Simulation summary

With rev-vdW-DF2//r2SCAN+rVV10, we obtain for SOCl2 adsorbed on α-cristobalite SiO2(101) with 2.4 OSiMe3 and 2.4 OH per nm² (coverage 0.61 per nm², intact) (remark: not checked against measurements; distant slab atoms move, so it may depend on the cell's size; one of several forms of this termination; at best metastable, as a reacted form is lower in r2SCAN+rVV10) an E$_{slab}$+ads − E$_{slab}$ − E$_{ads}$,free of -0.44 eV.